DFT results

* Cu (space group Fm-3m), substitutional-interstitial Mn-O pair (Mn on the Cu site), separated by 4.07 Å, 1 host atom adjacent to both, 6 Cu around O, 108-site supercell: RPBE on rescaled r²SCAN geometries (remark: not checked against measurements) binding energy (positive if they attract) 0.028 eV
* Rh (space group Fm-3m), substitutional-interstitial Cu-C pair (Cu on the Rh site), cell with 108 lattice sites, defect–defect distance 2.01 Å, 4 bridging host atoms, C 5-fold coordinated to Rh: DFT-r2SCAN (remark: not checked against measurements) binding energy (positive if they attract) 0.062 eV
* Ru (space group P63/mmc), substitutional-interstitial W-O pair (W on the Ru site), cell with 96 lattice sites, defect–defect distance 3.14 Å, 2 bridging host atoms, O 4-fold coordinated to Ru: RPBE on rescaled r²SCAN geometries (remark: not checked against measurements; the interaction reaches far, so further shells and periodic images may matter) binding energy (positive if they attract) -0.070 eV
* Mo (space group Im-3m), substitutional-interstitial Mg-C pair (Mg on the Mo site), cell with 108 lattice sites, defect–defect distance 1.97 Å, 4 bridging host atoms, C 5-fold coordinated to Mo: RPBE on rescaled r²SCAN geometries (remark: not checked against measurements; the interaction reaches far, so further shells and periodic images may matter) binding energy (positive if they attract) 0.130 eV
* NiSi (space group Pnma), Pt_Ni–N_Ni pair (with N off-center), MnP-type structure, 96-site supercell, pair separation 3.44 Å, lattice-site separation 2.65 Å, no shared host neighbors, N coordinated by 3 Si and 1 Ni: PBEsol on rescaled r²SCAN geometries (remark: not checked against measurements; may include binding to the vacancy beside N) binding energy (positive if they attract) 0.324 eV
* Al2Cu (space group I4/mcm), substitutional-interstitial Ru-C pair (Ru on the Cu site), θ-phase, 96 lattice sites per supercell, pair distance 5.74 Å, sharing no host neighbours, C sitting next to 4 Al atoms: RPBE on rescaled r²SCAN geometries (remark: not checked against measurements; may not be converged with the k-mesh) binding energy (positive if they attract) 0.016 eV